Computed values

compound  symmetry  method  volume [Å³/atom]
Zr3Si2As4  Pmmn  DFT (r2SCAN)  18
TiRh3Al2  P-3m1  DFT (r2SCAN)  14
Mg20BeSe21  P1, no. 1  HSEsol  25
Ba2HfTiO6  Fm-3m, no. 225  DFT (r2SCAN)  14
Zr2Ti3Si4  Pnma, no. 62  DFT (r2SCAN)  16
Bi4Nb10TcTeO36  P1  DFT (r2SCAN)  13
Zr7C6  R-3, no. 148  DFT (r2SCAN)  14
Ca5Al6V4O24  I4122  hybrid DFT (HSE06)  11
V3Pt4  Amm2, no. 38  DFT (r2SCAN)  14
Ga4Se3S  P63mc, no. 186  r2SCAN+rVV10  24
Ca2BiSbO6  P21/c, no. 14  DFT (r2SCAN)  14
Li2MgHf2N4  Pm  DFT (r2SCAN)  11